Computed values

With HSE06 hybrid DFT, we obtain for Si-site La near the boundary between SiO₂ and polar-face 4H-SiC (C-coordinated site (CN = 4) in 4H-SiC, d = 0.9 Å from interface 2, (0001̄) C face in contact with SiO₂) (remark: one site in one model; shallow levels aren't counted; includes a wider rearrangement of the stack; its depth differs with its charge) a stable charge state at the VBM of 4H-SiC of 1 e and a stable charge state at the CBM of 4H-SiC of -3 e.